Calculated properties

- AlN in P63mc, ordered alloy with Mn on 1 of 8 Al sites, wurtzite structure, neutral Al7MnN8 cell of symmetry P3m1, in shear on (10-10) along [-12-10], other stresses relaxed: r2SCAN true shear stress (at 21% shear strain) 14.6 GPa, true shear stress (at 21.9% shear strain) 14.4 GPa, true shear stress (at 22.8% shear strain) 13.9 GPa, true shear stress (at 24.5% shear strain) 11.5 GPa
- cubic RuAl in Pm3̄m, fully relaxed (110)[001] shear deformation: PBEsol (remark: past the first instability in r2SCAN) true shear stress (at 21% shear strain) 18.5 GPa, true shear stress (at 22.8% shear strain) 18.6 GPa, true shear stress (at 24.5% shear strain) 18.5 GPa, true shear stress (at 28% shear strain) 18.0 GPa